DFT results

crystal & space group & functional & remark & highest optical phonon frequency at Γ [cm^-1] \\
\hline
ZnAg2IrSc4 & R-3m, No. 166 & PET-OMAD-S (machine-learned potential) & without LO-TO splitting & 243 \\
Sn2Rh & Fm-3m, No. 225 & DFT-PBEsol & without LO-TO splitting & 163 \\